Computed values

Calculations on CaC2-II (C2/c) with PBEsol yield a ⟨d$_{NN}$⟩ (Ca site, 10-fold coordination) of 2.753 Å.
Calculations on monoclinic magnesium scandium chromium oxide Mg$_{2}$ScCrO$_{6}$ (C2/m) (cell parameters taken from Mg$_{2}$ScMoO$_{6}$) with HSE06 yield a magnetization M of 0.10 μB per atom.